First-principles data

| formula | symmetry | system | functional | result |
|---|---|---|---|---|
| Ag2Cu3In | P-62m | - | PBEsol | electronic DOS in a window of about ±0.2 eV centered on the Fermi energy 0.299 states/eV per atom; Voigt–Reuss–Hill shear modulus 35.61 GPa; modulus of elasticity (Hill average) 97.67 GPa; stiffness matrix element C11 171.9 GPa; stiffness matrix element C12 121.9 GPa; stiffness matrix element C13 85.18 GPa |
| Cd4Se3Te | #166 | - | r2SCAN | electronic DOS in a window of about ±0.2 eV centered on the Fermi energy 0.146 states/eV per atom |
| Zr3Ga | Pmmn | - | LDA | electronic DOS in a window of about ±0.2 eV centered on the Fermi energy 0.969 states/eV per atom |
| SrMgZnGa2 | #119 | - | r2SCAN+D3(BJ) | electronic DOS in a window of about ±0.2 eV centered on the Fermi energy 0.373 states/eV per atom |
| Mo4Ag | I4/m | - | r2SCAN | electronic DOS in a window of about ±0.2 eV centered on the Fermi energy 0.903 states/eV per atom; directionally averaged bare plasma frequency 4.571 eV; ħω_p,ab 4.341 eV; c-axis Drude plasma frequency 4.997 eV; direction-averaged ρλ 9.810 10⁻¹⁶ Ω m²; bulk resistivity × MFP, basal plane 11.02 10⁻¹⁶ Ω m² |
| Au2SnSb | #166 | +1.5% biaxial strain in the (11-20) plane | HSE12s | electronic DOS in a window of about ±0.2 eV centered on the Fermi energy 0.388 states/eV per atom; mean magnitude of the group velocity on the Fermi surface 10.99 10⁵ m/s; energy difference ΔE with respect to the unstrained lattice 1.986 meV atom⁻¹; mean in-plane normal stress in the tension-positive convention 1.005 GPa |
| SrMgCuSi2 | #119 | on the lattice of SrMgAuSi2 | HSE06 | electronic DOS in a window of about ±0.2 eV centered on the Fermi energy 0.190 states/eV per atom |
| AlHfPd2 | P4/mmm | on the lattice of MgHfPd2 | PBEsol | electronic DOS in a window of about ±0.2 eV centered on the Fermi energy 0.742 states/eV per atom; mean magnitude of the group velocity on the Fermi surface 4.784 10⁵ m/s; directionally averaged bare plasma frequency 5.649 eV; ħω_p,ab 5.742 eV; c-axis Drude plasma frequency 5.459 eV; direction-averaged ρλ 8.808 10⁻¹⁶ Ω m² |
| CdSn3Te4 | #123 | - | r2SCAN | electronic DOS in a window of about ±0.2 eV centered on the Fermi energy 0.152 states/eV per atom |
| PdAuIn | #74 | - | r2SCAN | electronic DOS in a window of about ±0.2 eV centered on the Fermi energy 0.234 states/eV per atom; Voigt–Reuss–Hill shear modulus 39.88 GPa; modulus of elasticity (Hill average) 106.3 GPa; Poisson's ratio from the Hill-averaged bulk and shear moduli 0.333; polycrystalline longitudinal elastic wave velocity vl 3.780 km/s; S-wave velocity of the polycrystalline material 1.891 km/s |
| Ti2Si | #189 | - | MS1 | electronic DOS in a window of about ±0.2 eV centered on the Fermi energy 0.563 states/eV per atom |
| La2Pt | #140 | - | PBEsol | electronic DOS in a window of about ±0.2 eV centered on the Fermi energy 1.158 states/eV per atom; Voigt–Reuss–Hill shear modulus 13.94 GPa; modulus of elasticity (Hill average) 38.72 GPa; stiffness matrix element C11 91.30 GPa; stiffness matrix element C12 64.64 GPa; stiffness matrix element C13 44.47 GPa |
| CoPt2Ni | #10 | +2.4% biaxial strain in the (001) plane, other dimensions held | r2SCAN | electronic DOS in a window of about ±0.2 eV centered on the Fermi energy 0.532 states/eV per atom; mean magnitude of the group velocity on the Fermi surface 4.977 10⁵ m/s; spin polarization near the Fermi level -34.51 %; maximum site-projected spin moment 2.143 μB; energy difference ΔE with respect to the unstrained lattice 23.57 meV atom⁻¹; mean in-plane normal stress in the tension-positive convention 11.01 GPa |
| InBSb2 | P-4m2 | -0.8% uniaxial strain along [001] | TM | electronic DOS in a window of about ±0.2 eV centered on the Fermi energy 0.121 states/eV per atom; energy difference ΔE with respect to the unstrained lattice 0.376 meV atom⁻¹; uniaxial normal stress (compression negative) -0.593 GPa |
| MgSc2O | #160 | - | HSE03 | electronic DOS in a window of about ±0.2 eV centered on the Fermi energy 0.596 states/eV per atom; mean magnitude of the group velocity on the Fermi surface 3.327 10⁵ m/s |
| BaCa2MgO | #123 | - | r2SCAN | electronic DOS in a window of about ±0.2 eV centered on the Fermi energy 0.489 states/eV per atom; Voigt–Reuss–Hill shear modulus 22.86 GPa; modulus of elasticity (Hill average) 56.48 GPa; stiffness matrix element C11 57.61 GPa; stiffness matrix element C12 35.16 GPa; stiffness matrix element C13 17.93 GPa |
| GeSiC | #156 | - | HSE06 | electronic DOS in a window of about ±0.2 eV centered on the Fermi energy 0.152 states/eV per atom |
| SrPtAl | #189 | - | HSE06 | electronic DOS in a window of about ±0.2 eV centered on the Fermi energy 0.366 states/eV per atom; Voigt–Reuss–Hill shear modulus 14.95 GPa; modulus of elasticity (Hill average) 42.01 GPa; stiffness matrix element C11 77.14 GPa; stiffness matrix element C12 72.86 GPa; stiffness matrix element C13 59.73 GPa |
| ScIr2In | #123 | - | vdW-DF2 | electronic DOS in a window of about ±0.2 eV centered on the Fermi energy 0.242 states/eV per atom; mean magnitude of the group velocity on the Fermi surface 5.405 10⁵ m/s |
| SrIrCuZn | #160 | -1.5% uniaxial strain along [1-100], other dimensions held | r2SCAN+SOC | electronic DOS in a window of about ±0.2 eV centered on the Fermi energy 0.421 states/eV per atom; mean magnitude of the group velocity on the Fermi surface 4.727 10⁵ m/s; energy difference ΔE with respect to the unstrained lattice 2.769 meV atom⁻¹; uniaxial normal stress (compression negative) -2.769 GPa |
| TiNb2Ga | #131 | on the lattice of TiNb2Sn | r2SCAN | electronic DOS in a window of about ±0.2 eV centered on the Fermi energy 1.364 states/eV per atom |
| Sc4HfAg | #123 | - | rev-vdW-DF2 | electronic DOS in a window of about ±0.2 eV centered on the Fermi energy 1.609 states/eV per atom |
| hexagonal Pd2Ge | #189 | +2% biaxial strain in the (0001) plane | PBEsol | electronic DOS in a window of about ±0.2 eV centered on the Fermi energy 0.242 states/eV per atom; energy difference ΔE with respect to the unstrained lattice 2.778 meV atom⁻¹; mean in-plane normal stress in the tension-positive convention 0.813 GPa |
| ZrCu2Ni2Ga | #44 | - | LDA | electronic DOS in a window of about ±0.2 eV centered on the Fermi energy 0.712 states/eV per atom |